Calculated properties

| Compound | Symmetry | Theory | Remark | Magnetic moment per atom [μB/atom] |
|---|---|---|---|---|
| SmMoO4Cl | C2/m | HSE06 hybrid DFT | 4f moments left out | 0.0 |